LaPt4Zn2Al (R-3m), (10-10) surface, 4.9 Å film
functional: DFT (r2SCAN)
remark: doubtful
density of states within about 0.2 eV of the Fermi energy: 0.492 states/eV per atom

CaZn2Sb2 (0 1 0) surface (Amm2), thickness t = 12.9 Å
functional: optPBE-vdW
remark: doubtful: it includes the strain energy of another functional's geometry
surface energy per unit area: 0.56 J/m2

BaAuAl6 (P4/mmm), neutral aluminum monovacancy (V_Al) (5-fold site), supercell size: 32 atoms, reference: pure elements
functional: PET-OMAD-S (machine-learned potential)
defect formation enthalpy ΔHf: 1.19 eV

CoAgCu5 (P1), iron-on-copper substitution (Fe_Cu) (next to 1 Ag, 1 Co and 10 Cu), substitution level 1/20
functional: hybrid DFT (HSE06)
density of states within about 0.4 eV of the Fermi energy: 0.259 states/eV per atom
spin polarization near the Fermi level: -5.95 %
net spin magnetisation per cell: 3.371 μ_B
maximum site-projected spin moment: 3.409 μ_B

CaSnTeO6 (P312)
functional: hybrid DFT (HSE06)
calculated Eg: 4.55 eV

Ca5Ir3O12 (P-62m), phosphorus-on-oxygen substitution (P_O) (5-fold site), substitution level 1/24
functional: BEEF-vdW
remark: doubtful: the average over energy may be far from the value at the Fermi level itself, and can even change the other way
density of states within about 0.4 eV of the Fermi energy: 0.533 states/eV per atom

Fe2Al, (0001)-oriented film, ~10 Å thick ({111} of the parent cubic lattice), outermost Fe replaced by Co
functional: DFT (PBEsol)
average distance from each atom to its closest neighbor: 2.351 Å
distance between the outermost atomic planes: 8.760 Å
distance from a substituted site to the nearest host atom in the film: 2.221 Å

MgPt2Ni (P4/mmm), neutral nickel monovacancy (V_Ni), 32-atom supercell
functional: HISS
maximum site-projected spin moment: 1.517 μ_B

Ta2NbN3 (P63/mmc), neutral nitrogen monovacancy (V_N) (next to 3 Nb and 3 Ta), 48-atom supercell
functional: hybrid DFT (HSE06)
density of states within about 0.4 eV of the Fermi energy: 0.232 states/eV per atom

PtNi3Ge2 (P4mm)
functional: hybrid DFT (HSE06)
ΔHf: -0.40 eV/atom

La3Al2Sn2 (Immm), (100) surface, 4.4 Å film
functional: DFT (r2SCAN)
surface energy per unit area: 1.02 J/m2

Cu2SnTe3 (Cm)
functional: BEEF-vdW
density of states within about 0.4 eV of the Fermi energy: 0.280 states/eV per atom

Na2LaYSe4 (P2/m)
functional: DFT (r2SCAN)
lattice parameter along the a axis: 7.348 Å
unit cell dimension b: 4.250 Å
unit cell dimension c: 7.368 Å

VPt6Pd (P4/mmm), neutral platinum monovacancy (v_Pt) (next to 2 Pd, 8 Pt and 2 V), 32-atom supercell
functional: hybrid DFT (HSE06)
density of states within about 0.4 eV of the Fermi energy: 0.646 states/eV per atom

Au3O4 (0 0 1) surface (P21/c), thickness t = 8.1 Å
functional: DFT (LDA)
calculated Eg: 0.00 eV

Pd3Ni3Ge2Si (P-62m)
functional: DFT (PBEsol)
volume per atom: 12.9 A^3/atom

ZrNb2CN2 (P-3m1)
functional: r2SCAN+SOC
remark: doubtful: it includes the strain energy of another functional's geometry
ΔHf: -1.27 eV/atom

ordered Sc0.125In0.75Ga0.125N (Pm), neutral gallium antisite on the indium site (Ga_In) (site 5 of 6), supercell size: 32 atoms, reference: pure elements
functional: SevenNet-l3i5 (machine-learned potential)
defect formation enthalpy ΔHf: -0.85 eV

ScPd2Ga (11-20) surface (P63/mmc), thickness t = 10.6 Å
functional: DFT (r2SCAN)
density of states within about 0.2 eV of the Fermi energy: 0.560 states/eV per atom

Sr2RhGa (R3m), Sn substituting for Ga, 1 in 7
functional: HSE12s
density of states within about 0.4 eV of the Fermi energy: 0.657 states/eV per atom

ordered Ga0.2Al0.8N (1 1 0) surface (I4/m), thickness t = 13.7 Å
functional: DFT (PBEsol)
electron affinity (EA): 2.73 eV

VSn2TaTe5Se3 (Pm)
functional: r2SCAN+D3(BJ)
ΔHf: -0.36 eV/atom

GeAs2Te4 (R-3m), iron-on-germanium substitution (Fe_Ge), 25% Fe substitution
functional: TM
net spin magnetisation per cell: 3.999 μ_B
maximum site-projected spin moment: 3.077 μ_B

ordered K0.5Na0.5GeAs (11-20) surface (P3m1), thickness t = 5.7 Å
functional: hybrid DFT (HSE06)
electron affinity (EA): 2.32 eV